Crystal & Symmetry & Functional & Remark & Total magnetic moment per atom [μ_B/atom] & measured \\
\hline
Cu$_{2}$Ge$_{3}$O$_{8}$ & No. 12 & r2SCAN+U & - & 0.00 & - \\
HfVAs & No. 62 & r²SCAN & the magnetic order is undecided & 0.00 & - \\
ScSbS3 & Pnma & r2SCAN+rVV10 & - & 0.00 & - \\
As$_{2}$TeSe$_{2}$ & No. 12 & r²SCAN & - & 0.00 & - \\
Ba$_{3}$InN & No. 12 & rev-vdW-DF2 & - & 0.00 & - \\
BaSrLuBiO$_{6}$ & No. 7 & r²SCAN & - & 0.00 & - \\
Bi$_{16}$Te$_{3}$ & No. 166 & r2SCAN+rVV10 & - & 0.00 & - \\
TiO(SO4) & Pnma & HSEsol & - & 0.00 & - \\
LiCu & No. 227 & r²SCAN & - & 0.00 & - \\
Sc2Bi & P4/nmm & r2SCAN+rVV10 & the magnetic order is undecided & 0.16 & - \\
SrCuBi & No. 194 & r²SCAN & - & 0.00 & - \\
sodium triniobate & No. 14 & HSE06 & - & 0.00 & - \\
chalcopyrite zinc silicon arsenide & - & r2SCAN+rVV10 & - & 0.00 & - \\
calcite-type iron borate & - & r2SCAN+rVV10 & - & 0.00 & - \\
Sn$_{2}$SeS & No. 11 & r2SCAN+rVV10 & - & 0.00 & - \\
Cs2MgSnTe4 & I-42m & r²SCAN & - & 0.00 & - \\
Gd2Co7-type Pr$_{2}$Ni$_{7}$ & - & r²SCAN & 4f moments left out; the magnetic order is undecided & 0.18 & Pr2Ni7 (phase not stated): saturation moment per atom = 0.484 μB (probably not fully saturated) \\
BiSb$_{3}$Te$_{6}$ & No. 160 & HSE06+D3 & - & 0.00 & - \\
ThCr2Si2 & I4/mmm & r²SCAN & - & 0.00 & - \\
Y$_{2}$ScGe$_{2}$ & No. 127 & optB86b-vdW & - & 0.00 & - \\
Ag$_{2}$HgSI$_{2}$ & No. 36 & rev-vdW-DF2 & - & 0.00 & - \\
Hf$_{5}$TaFe$_{6}$ & No. 65 & r²SCAN & - & 0.00 & - \\
sodalite-type Ca$_{4}$Al$_{6}$O$_{12}$Te & - & r²SCAN & - & 0.00 & - \\
barium digermanate & No. 55 & HSE06 & - & 0.00 & - \\